First-principles data

Q: What does r²SCAN give for Al2Ge4O10(O2) [No. 2]?
A: The electronic contribution to the dielectric constant from r2SCAN is 2.81.